## monoclinic TiSnSe4 in P2/m, two-dimensional (2D) nanosheet, 1 ML
PBE+D3(BJ) results
mean distance to the nearest neighbour: 2.598 Å
height between the outermost atoms: 3.183 Å
lattice constant a: 3.589 Å
lattice constant b: 6.553 Å

## 211 MAX phase Zr2AlC
r2SCAN results
density of states within about 0.2 eV of the Fermi level: 0.303 states/eV per atom

## hexagonal cadmium telluride, (10-10) slab, t_film = 4.0 Å
r2SCAN+rVV10 results
ionization energy: 5.61 eV
experiment: CdTe (F-43m): ionisation energy = 5.78 eV

## tetragonal Na2BrCl in P4/mmm, (1 1 0) slab, t_film = 14.4 Å
r2SCAN+D3(BJ) results
theoretical smallest direct gap: 5.472 eV

## monoclinic Ag3SnP7 in P21/m, (0 1 0) slab, t_film = 11.0 Å
PBEsol results
ionization energy: 5.08 eV

## NaCl-type lanthanum monosulfide, (0 0 1) slab, t_film = 5.8 Å
PBEsol+D3(BJ) results
density of states within about 0.2 eV of the Fermi level: 0.422 states/eV per atom

## SrMg2Sb2 in P-3m1, neutral Sr vacancy, 30-atom cell, from the pure elements
MACE-MPA-0 (machine-learned potential) results
defect formation energy: 3.56 eV

## orthorhombic zinc silicate in Pbam, (0 1 0) slab, t_film = 14.0 Å
LDA results
electron affinity: 3.52 eV

## orthorhombic Ga5As2Sb3 in Imm2, (1 0 0) slab, t_film = 8.4 Å
WC results
ionization energy: 4.62 eV

## tetragonal titanium orthosilicate in I41md, (1 1 0) slab, t_film = 4.4 Å
PBE results
surface energy: 0.51 J/m2

## MoPt, (001)-oriented film, film thickness ca. 10 Å, Miller–Bravais indices {10-10} in the underlying hexagonal lattice
LDA results
lattice constant a: 2.708 Å
lattice constant b: 4.437 Å
mean distance to the nearest neighbour: 2.670 Å
height between the outermost atoms: 7.822 Å

## orthorhombic disilicon dinitride oxide in Cmc21, neutral Si monovacancy, 30-site supercell, all Δμ = 0 relative to the elemental phases
PBE results
remark: doubtful: it includes the strain energy of another functional's geometry
defect formation energy: 12.05 eV